Simulation summary

## monoclinic ordered In0.5Al0.5P0.25Sb0.25As0.5 [Pm]
PET-OMat-S (machine-learned potential) results
remark: without LO-TO splitting
ω_max(Γ): 368 1/cm

## hexagonal BaSiTeO6 [P-6c2]
SevenNet-l3i5 (machine-learned potential) results
lowest zone-centre optic mode frequency (negative when imaginary): 57.26 1/cm

## rhombohedral Cd6MgS7 [R3m]
r2SCAN results
ΔEf: -0.94 eV/atom

## orthorhombic ordered Ba0.25Sr0.75O [Cmmm]
TPSS results
ΔEf: -2.72 eV/atom

## orthorhombic W3Cr [Cmmm]
HSE06 results
density of states within about 0.2 eV of the Fermi energy: 0.366 states/eV per atom
mean carrier speed at the Fermi energy: 7.112 10⁵ m/s

## cubic TaZrMo4 [F-43m]
r2SCAN results
remark: without LO-TO splitting
ω_max(Γ): 347 1/cm

## rhombohedral Ti2V3Ni [R-3m]
r2SCAN results
volume per atom: 14.1 Å^3/atom

## rhombohedral TeSe7O18 [R3]
r2SCAN+D3(BJ) results
highest Gamma-point phonon wavenumber of the calculated cell: 875.8 1/cm
mixing energy relative to Te4O9 and Se4O9 in the R-3 structure: -44.02 meV per atom